{"formula": "Mg4ZnTe5", "sg": "I-4m2", "xc": "SCAN+rVV10", "V/N [Å³ per atom]": 32}
{"formula": "orthorhombic Ga3AlSb4", "sg": "Amm2", "case": "-1.2% uniaxial strain along [001]", "xc": "PET-OMAD-S (machine-learned potential)", "remark": "without LO-TO splitting", "highest phonon wavenumber at q = 0 (without LO–TO splitting) [1/cm]": 318}
{"formula": "triclinic In2Ga4NP4As", "sg": "P1", "case": "-1% biaxial strain in the (100) plane", "xc": "PET-OMAD-S+D3(BJ) (machine-learned potential)", "E_strained − E_unstrained [meV/atom]": 1.722, "average in-plane normal stress (+ tensile, − compressive) [GPa]": -1.407}
{"formula": "FeNi3Al4", "sg": "P4/mmm", "xc": "DFT (LDA)", "electronic density of states near the Fermi level (within about 0.2 eV) [states/eV per atom]": 0.592}
{"formula": "orthorhombic Hg3BeSeTe3", "sg": "Pmm2", "xc": "DFT (r2SCAN)", "wavenumber of the lowest-lying optical phonon at the Brillouin zone centre (negative if imaginary) [1/cm]": 16.17}
{"formula": "Pb2CaAsBr2Cl", "sg": "P4/mmm", "case": "on the lattice of Pb2CaSbBr2Cl", "xc": "OFR2", "electronic density of states near the Fermi level (within about 0.2 eV) [states/eV per atom]": 0.089}
{"formula": "tetragonal Hf2TaMo3", "sg": "P4mm", "xc": "DFT (LDA)", "remark": "doubtful: it includes the strain energy of another functional's geometry", "heat of formation [eV/atom]": -0.1}
{"formula": "tetragonal MnFe2Pd3", "sg": "P4/mmm", "case": "on the lattice of MnFe2Co3", "xc": "DFT-PBEsol", "⟨dNN⟩ [Å]": 2.431, "mean radius of the first coordination shell around the palladium site [Å]": 2.563}